- cerium monoxide(001) surface (Fm-3m, #225), 9.8 Å thick film: DFT-r2SCAN surface energy σ 1.19 J/m²
- Zr3NbN3(001) surface (Cmcm, #63), 4.6 Å thick film: DFT-HSE06 (remark: doubtful: it includes the strain energy of another functional's geometry) surface energy σ 1.66 J/m²
- In3Te(001) surface (Pnma, #62), 12.9 Å thick film: DFT-r2SCAN (remark: doubtful) surface energy σ 0.26 J/m²
- VW2Si6(010) surface (Immm, #71), 15.6 Å thick film: PET-OMat-S (machine-learned potential) surface energy σ 2.25 J/m²
- Zr5CN4(010) surface (Immm, #71), 4.6 Å thick film: DFT-HSE06 (remark: doubtful: it includes the strain energy of another functional's geometry) surface energy σ 1.68 J/m²
- Mg3ZnO4(010) surface (Cm, #8), 8.2 Å thick film: HISS (remark: doubtful: it includes the strain energy of another functional's geometry) surface energy σ 1.42 J/m²
- SrPd2Sb (Pnma), (100) surface, 11.6 Å film: DFT-HSE06 (remark: doubtful: it includes the strain energy of another functional's geometry) surface energy σ 0.97 J/m²
- CsRu2As2(101) surface (I4/mmm, #139), 15.5 Å thick film: SevenNet-l3i5 (machine-learned potential) surface energy σ 0.85 J/m²
- HNiOCl(11-20) surface (P63mc, #186), 5.0 Å thick film: SevenNet-0 (machine-learned potential) surface energy σ 0.46 J/m²
- EuNiGe3 (I4mm), (100) surface, 4.3 Å film: DFT-PBEsol surface energy σ 1.05 J/m²
- V3B2(101) surface (P4/mbm, #127), 5.3 Å thick film: PET-MAD-S 1.6 (machine-learned potential) surface energy σ 4.10 J/m²
- BaRhGe3(100) surface (I4mm, #107), 11.3 Å thick film: mBEEF (remark: doubtful: it includes the strain energy of another functional's geometry) surface energy σ 0.79 J/m²
- Pb4SnSe5(100) surface (C2/m, #12), 18.6 Å thick film: r2SCAN-L (remark: doubtful: it includes the strain energy of another functional's geometry) surface energy σ 0.36 J/m²
- Mo2Ni(101) surface (I4/mcm, #140), 9.2 Å thick film: DFT (LDA) (remark: doubtful: it includes the strain energy of another functional's geometry) surface energy σ 3.14 J/m²
- PbSnSe2(100) surface (P4/nmm, #129), 4.4 Å thick film: MS0 (remark: doubtful: it includes the strain energy of another functional's geometry) surface energy σ 0.17 J/m²
- MgLaIrGe2 (I-4m2), (100) surface, 12.5 Å film: r2SCAN+SOC (remark: doubtful: it includes the strain energy of another functional's geometry) surface energy σ 1.32 J/m²